First-principles data

1. monoclinic HfTi2Rh4In in C2/m, monoclinic: r²SCAN (remark: doubtful: the cell and its end members may not have kept one structure) energy of mixing from Hf3Rh4In and Ti3Rh4In in the R-3m structure 21.87 meV/atom